Simulation summary

| crystal | symmetry | case | functional | result | experimental value |
|---|---|---|---|---|---|
| RbAgO | I4/mmm | - | r2SCAN+rVV10 | calculated smallest direct band-gap energy E_g,dir 1.85 eV | - |
| layered α-LiAlO2 | - | - | r2SCANh | calculated smallest direct band-gap energy E_g,dir 8.62 eV; density 3.45 g cm⁻³ | density = 3.41 g/cm³ (α) |
| SnGeI4 | Pm | - | HSE06+D3 | calculated smallest direct band-gap energy E_g,dir 1.60 eV; calculated fundamental gap including spin–orbit effects 1.24 eV; density 5.19 g cm⁻³; E_compound − E_competing phases 48 meV/atom | - |
| Ba2LaSbO6 | C2/m | - | HSE06 hybrid DFT | calculated smallest direct band-gap energy E_g,dir 5.83 eV | - |
| Na2CeO3 | C2/m | - | HSE06 hybrid DFT | calculated smallest direct band-gap energy E_g,dir 4.34 eV | - |
| ZnCl2 | I-42d | spin-restricted | r2SCAN meta-GGA | calculated smallest direct band-gap energy E_g,dir 4.73 eV | - |
| CuSc(CN2)2 | R-3m | - | HSE06 hybrid DFT | calculated smallest direct band-gap energy E_g,dir 2.77 eV | - |
| KScSeS | P2/m | - | HSE06 hybrid DFT | calculated smallest direct band-gap energy E_g,dir 2.46 eV | - |
| CsIn(SeO3)2 | R-3m | - | HSE06 hybrid DFT | calculated smallest direct band-gap energy E_g,dir 5.40 eV | - |
| Be5Te3Se2 | I-4m2 | - | HSE06 hybrid DFT | calculated smallest direct band-gap energy E_g,dir 2.67 eV; calculated fundamental gap including spin–orbit effects 2.33 eV | - |
| Ba2AcN2Cl | Cm | - | HSE06 hybrid DFT | calculated smallest direct band-gap energy E_g,dir 1.66 eV; calculated fundamental gap including spin–orbit effects 1.47 eV | - |
| Sr2Sn | Pnma | - | HSE06 hybrid DFT | calculated smallest direct band-gap energy E_g,dir 0.53 eV | - |